Computed values

* monoclinic HfO2(-111) fluorinated to 18.3 F atoms/nm², C atom (bonded to H, 2 C and Hf; one of 5 alike) of intact adsorbed HfCp(NMe2)3, adsorbed at an areal density of 0.76/nm²: r2SCAN+rVV10 (remark: the surface is metastable, as it has a lower form; a bond of the surface opens) C–H bond length 1.08 Å, internuclear distance of the carbon-carbon bond 1.41 Å, C–Hf bond length 2.58 Å, vertical distance above the highest heavy atom of the adsorbate-free surface 2.1 Å
* α-cristobalite SiO2(101) with 4.9 Q³ silanols/nm², C atom (in C6H13O3V; bonded to 3 H and C; C-C 1.52 Å; one of 2 alike) of the adsorbed product of the step O-VO(OiPr)2* + H → O-VO(OiPr)(OCMe2)* + H2 (earlier: VO(OiPr)3 binds at O-H and loses OiPr as iPrOH), adsorbed at an areal density of 0.61/nm²: r2SCAN+rVV10 (remark: the product may have lower forms) C–H bond length 1.09 Å, vertical distance above the highest heavy atom of the adsorbate-free surface 1.3 Å
* Si0.5Ge0.5(100)-p(2×2) (clean, asymmetric-dimer model), C atom (bonded to H and 2 C, and to Si of the surface) of intact adsorbed RuCp2, adsorbed at an areal density of 0.82/nm²: r2SCAN+rVV10 (remark: one random arrangement of the alloy; partly dissociated, with a bond stretched by over 18%) C–H bond length 1.10 Å, lower end of the C–C bond-length range 1.52 Å, maximum bond distance r_max(C–C) 1.58 Å, C–Si bond length to the surface 1.95 Å, vertical distance above the highest heavy atom of the adsorbate-free surface 1.2 Å
* bare Ge(100), with buckled dimers (p(2×2)), C atom (in CH3; bonded to 3 H, and to Ge of the surface; one of 2 alike) of the adsorbed product of the step InMe2* → InMe* + Me* (earlier: InMe3 dissociates at its bond to Me), coverage 0.78 per nm²: r2SCAN+rVV10 (remark: the product may have lower forms) C–H bond length 1.09 Å, C–Ge bond length to the surface 1.97 Å, vertical distance above the highest heavy atom of the adsorbate-free surface 1.4 Å
* adsorbate-free Ru(0001), C atom (bonded to 3 H and C; one of 9 alike) of intact adsorbed Ta(NtBu)(NEt2)3, adsorbed at an areal density of 0.63/nm²: r2SCAN+rVV10 C–H bond length 1.09 Å, internuclear distance of the carbon-carbon bond 1.54 Å, vertical distance above the highest heavy atom of the adsorbate-free surface 4.6 Å
* a-Si3N4 terminated by F (4.3 nm⁻²) and NH (4.3 nm⁻²), C atom (in C2H3O2; bonded to 3 H and C) of reacted acetic acid (split into C2H3O2 (on Si) and H (on N)), adsorbed at an areal density of 0.86/nm²: r2SCAN+rVV10 (remark: one small patch, and a learned potential made the glass; the surface is metastable, as it has a lower form; other products may be lower) C–H bond length 1.09 Å, internuclear distance of the carbon-carbon bond 1.50 Å, vertical distance above the highest heavy atom of the adsorbate-free surface 1.9 Å
* hydroxylated monoclinic ZrO2(-111), with 4.5 bridging OH per nm², C atom (bonded to H, N and 2 C; C-N 1.48 Å, C-C 1.53 to 1.54 Å) of intact adsorbed SiH3(NiPr2), coverage 0.75 per nm²: r2SCAN+rVV10 (remark: a bond of the surface opens) C–H bond length 1.09 Å, vertical distance above the highest heavy atom of the adsorbate-free surface 2.9 Å
* GaN(0001) with three OH and one H2O per four outermost Ga atoms, one on each, C atom (in C5H16NSi, which has no bond to the surface; bonded to 3 H and Si; C-Si 1.87 Å) of reacted SiMe3(NMe2) (turned into C5H16NSi (with H from the slab, with no bond to the surface)), adsorbed at an areal density of 0.95/nm²: r2SCAN+rVV10 (remark: the slab has an unscreened polarization field; the surface is metastable, as it has a lower form; other products may be lower) C–H bond length 1.09 Å, vertical distance above the highest heavy atom of the adsorbate-free surface 5.1 Å
* clean α-Al2O3(1-102), C atom (in C2H5S; bonded to 2 H, C and S) of reacted EtSH (split into C2H5S (on Al) and H (on O)), adsorbed at an areal density of 0.82/nm²: r2SCAN+rVV10 (remark: other products may be lower) C–H bond length 1.09 Å, internuclear distance of the carbon-carbon bond 1.52 Å, C–S bond length 1.83 Å, vertical distance above the highest heavy atom of the adsorbate-free surface 2.9 Å